Calculated properties

1. •C≡C3 dangling-bond defect centered on a top-layer Si site near the SiO₂/4H-SiC{0001} interface (model 4), 0.9 Å into the 4H-SiC from interface 1, the Si face, (0001), of 4H-SiC against SiO2, total charge 0, reaction: C• + HF → C-F + H: RPBE (remark: one path at one site in one model; not checked against measurements) forward activation energy 2.47 eV, reverse barrier 0.68 eV, reaction energy (negative = exothermic) 1.79 eV